Computed values

Crystal	Space group	System	Functional	Remark	Ideal tensile strength (first peak of the true stress) [GPa]	Engineering tensile strain at the peak stress [%]
aluminium nitride (AlN)	P6_3mc	ordered alloy with Be substituting for 1 of 8 Al atoms, B4 parent lattice, cell formula Al7BeN8, cell symmetry P3m1, total charge 0, tensile axis [0001], uniaxial stress conditions	r2SCAN	not checked against measurements; earlier instabilities weren't tested; the crystal gives way abruptly	32.2	11.2